DFT results

| Compound | Symmetry | Theory | Remark | Maximum zone-center phonon frequency (no LO-TO splitting) [cm-1] |
|---|---|---|---|---|
| SrNiF4 | Cmcm | MACE-MPA-0 (machine-learned potential) | without LO-TO splitting | 541 |